First-principles data

1. 5-layer WS₂ slab with the stacking sequence AbA-BcB-AbA-CaC-AbA, stacking listed bottom to top, anions in uppercase: HSE06-D3(BJ) on r2SCAN+rVV10 geometries (remark: not checked against measurements) potential step ΔV (upper minus lower vacuum) 2.3 mV, out-of-plane polarization P_2D (positive upward) 0.020 pC/m